DFT results

Crystal & Symmetry & Case & measured & Method & Remark & Result \\
\hline
ordered Si1.5Ge0.5C & No. 119 & - & - & DFT-PBEsol & - & unit-cell edge length a 3.249 Å; length of lattice vector c 14.89 Å \\
SnSi2Ge3 & No. 156 & - & - & DFT-PBEsol & - & unit-cell edge length a 4.054 Å; length of lattice vector c 9.983 Å; crystallographic density D_x 4.591 g/cc; mean nearest-neighbour (NN) spacing 2.452 Å; closest contact distance among atoms other than hydrogen 2.391 Å \\
ordered Sn0.5Ge0.5 & No. 194 & - & - & DFT-PBE & - & unit-cell edge length a 4.100 Å; length of lattice vector c 6.903 Å; crystallographic density D_x 6.322 g/cc; mean nearest-neighbour (NN) spacing 2.930 Å; minimum nearest-neighbour distance 2.930 Å \\
ordered In0.5Al0.5N & No. 8 & - & - & DFT-PBEsol & - & unit-cell edge length a 12.30 Å; b 3.298 Å; length of lattice vector c 7.816 Å \\
CaC2-type BaO2 & - & - & a = 3.816, c = 6.851 Å (C11, tetragonal) & DFT-r2SCAN & - & unit-cell edge length a 3.809 Å; length of lattice vector c 6.858 Å \\
hexagonal close-packed Ni & - & substitutional Pt, x_Pt = 6.25% & - & DFT-PBEsol & - & unit-cell edge length a 2.472 Å; length of lattice vector c 4.060 Å; avg. dopant–NN distance (12 neighbors) 2.514 Å; relative change in volume per atom 3.296 % \\
B6P5As & No. 8 & substitutional Si on the P site (site 4 of 5), 1 in every 15 substituted & - & DFT-r2SCAN & - & unit-cell edge length a 10.74 Å; b 3.237 Å; length of lattice vector c 9.170 Å; avg. dopant–NN distance (4 neighbors) 2.016 Å; relative change in volume per atom 0.396 % \\
Bi2Se & P-3m1 & - & - & DFT-PBEsol & - & unit-cell edge length a 4.179 Å; length of lattice vector c 23.89 Å \\
W3TaSe8 & No. 187 & - & - & PBE+D3(BJ) & - & unit-cell edge length a 3.317 Å; length of lattice vector c 25.46 Å \\
ZrTi2N3 & No. 139 & - & - & DFT-PBEsol & - & unit-cell edge length a 3.080 Å; length of lattice vector c 13.01 Å \\
Sc2InAlN4 & C2/m & - & - & DFT-PBE & - & unit-cell edge length a 10.34 Å; b 3.177 Å; length of lattice vector c 5.521 Å; crystallographic density D_x 5.361 g/cc; mean nearest-neighbour (NN) spacing 2.175 Å; angle between the a and c axes of the conventional cell 100.6 degrees \\
Ta3B4 & No. 71 & substitutional C on the B site (9-fold site), 1 in every 20 substituted & - & DFT-r2SCAN & - & unit-cell edge length a 3.125 Å; b 3.285 Å; length of lattice vector c 13.99 Å; avg. dopant–NN distance (2 neighbors) 1.831 Å; relative change in volume per atom -0.439 % \\
isoferroplatinum (FePt3) & - & - & a = 3.88 Å (L1_2) & DFT-PBEsol & not the ground state & unit-cell edge length a 3.854 Å \\
SnTe2 & No. 205 & - & - & DFT-PBEsol & - & unit-cell edge length a 7.456 Å; crystallographic density D_x 5.993 g/cc; mean nearest-neighbour (NN) spacing 2.902 Å; minimum nearest-neighbour distance 2.784 Å \\
In2CdSe4 & No. 121 & - & In2CdSe4 (tetragonal pseudocubic, P-42m): density 5.54 g/cm³ & DFT-PBE & - & unit-cell edge length a 5.876 Å; length of lattice vector c 12.12 Å; crystallographic density D_x 5.222 g/cc; mean nearest-neighbour (NN) spacing 2.645 Å; minimum nearest-neighbour distance 2.638 Å \\
MnRb2F4 & No. 69 & substitutional Au on the Mn site, 1 in every 4 substituted & - & DFT-PBEsol & - & unit-cell edge length a 6.235 Å; b 6.254 Å; length of lattice vector c 13.23 Å; avg. dopant–NN distance (6 neighbors) 2.379 Å; relative change in volume per atom 5.852 % \\
LaYSc2O6 & Cm & - & - & DFT (LDA) & - & unit-cell edge length a 13.21 Å; b 3.424 Å; length of lattice vector c 6.328 Å; crystallographic density D_x 5.431 g/cc; mean nearest-neighbour (NN) spacing 2.081 Å; angle between the a and c axes of the conventional cell 117.9 degrees \\
Se & No. 152 & substitutional Sb, x_Sb = 3.7% & - & PBE+D3(BJ) & - & unit-cell edge length a 4.088 Å; length of lattice vector c 5.116 Å; avg. dopant–NN distance (2 neighbors) 2.653 Å; relative change in volume per atom 1.331 % \\
AgAuNi2 & No. 12 & - & - & DFT-PBE & - & unit-cell edge length a 8.848 Å; b 2.773 Å; length of lattice vector c 4.816 Å; crystallographic density D_x 12.06 g/cc; mean nearest-neighbour (NN) spacing 2.689 Å; angle between the a and c axes of the conventional cell 100.3 degrees \\
Mo3TaS8 & No. 187 & - & - & PBE+D3(BJ) & - & unit-cell edge length a 3.190 Å; length of lattice vector c 24.07 Å \\
NbWS4 & P-6m2 & Sb substituting for S (next to 3 W), 1 in 16 & - & PBE+D3(BJ) & - & unit-cell edge length a 3.238 Å; length of lattice vector c 11.97 Å; avg. dopant–NN distance (3 neighbors) 2.787 Å; relative change in volume per atom 0.770 % \\
SnGe2 & P3m1 & Al substituting for Ge (next to 4 Sn), 1 in 16 & - & DFT-r2SCAN & - & unit-cell edge length a 4.230 Å; length of lattice vector c 10.42 Å; avg. dopant–NN distance (4 neighbors) 2.620 Å; relative change in volume per atom 0.303 % \\
ordered GaAs0.5Sb0.5 & No. 156 & - & - & DFT-r2SCAN & - & unit-cell edge length a 4.164 Å; length of lattice vector c 6.877 Å \\
TiGeSi & F222 & Ga substituting for Si, 1 in 12 & - & DFT-r2SCAN & - & unit-cell edge length a 4.906 Å; b 8.444 Å; length of lattice vector c 8.678 Å; avg. dopant–NN distance (10 neighbors) 2.753 Å; relative change in volume per atom 0.628 % \\